Simulation summary

Formula & Symmetry & Case & Method & Calculated direct gap E$_g$,dir [eV] & lab value \\
\hline
bismuth(III) oxide (0001) & R$\bar{3}$c & film 9.2 angstroms in thickness & HSE06@PBE & 3.163 & bulk Bi2O3 (β, tetragonal, P-421c): band gap 2.58 eV \\